Simulation summary

## TmBi2O4Cl [P4/mmm, #123]
r²SCAN results
elastic constant C11: 187 GPa
elastic constant C12: 102 GPa
elastic constant C13: 32.4 GPa
elastic constant C33: 92.6 GPa
elastic constant C44: 25.5 GPa
elastic constant C66: 97.8 GPa

## PdSe6Cl2 [P2_1/c, #14]
r2SCAN+rVV10 results
effective mass m_n* for electrons 21° away from [101]: 0.45 m_0
m_e* along b: 3.3 m_0
effective mass of electrons at an angle of 30° to the crystallographic a axis: 14 m_0

## C30H30CoN4O10 [P-1, #2]
HSE06 results
computed smallest direct gap: 2.73 eV

## CaMg3O4 [Cmmm]
r2SCAN shifted to the HSE06 gap results
static index of refraction (electronic only): 1.76
high-frequency relative permittivity: 3.08
589 nm refractive index: 1.78
double refraction at long wavelengths: 0.004
optical anisotropy Δn (589 nm): 0.004
V_d: 54

## Sr3Rh4Sn4 [I-43m]
r²SCAN results
principal component of the electric field gradient at the tin site: -17.1 ×10²¹ V/m²
EFG asymmetry (Sn): 0.00

## V3Ni5 [Cmmm, #65]
r²SCAN results
bulk modulus K: 208 GPa

## CsSmSe2 [R-3m, #166]
r2SCAN+rVV10 results
principal component of the electric field gradient at the cesium site: -13.8 ×10²¹ V/m²
EFG asymmetry (Cs): 0.00
Cs quadrupolar coupling magnitude: 1.14 MHz
frequency of the uppermost Cs NQR line: 0.245 MHz
principal component of the electric field gradient at the selenium site: -0.168 ×10²¹ V/m²
EFG asymmetry (Se): 0.00

## SrCa7Mn6Ti2O24 [Amm2, #38]
r2SCAN+U results
largest sphere-integrated spin magnetic moment: 2.52 Bohr magnetons
splitting between spin-up and spin-down bands averaged over the top 1 eV of filled states: 0.014 eV
average spin splitting in the lowest 1 eV of unoccupied states: 0.007 eV
stabilization energy of the best altermagnetic state over the best competing magnetic state: 1.9 meV per magnetic atom